PBEsol run on L1₂ Al3Sc Σ11 (113)[1-10] symmetric tilt grain boundary with Mn replacing Al, 0.9 solutes per nm² of boundary (remark: not checked against measurements; the functionals disagree on the sign) finished: lowest segregation energy relative to the same kind of site in bulk Al3Sc (negative if bound) = 0.06 eV